PBE+D4 predicts that CdZnO2 (cadmium zinc oxide) (R3m, #160) has a lowest optical phonon at the zone centre (negative if imaginary) of 54.67 cm⁻¹.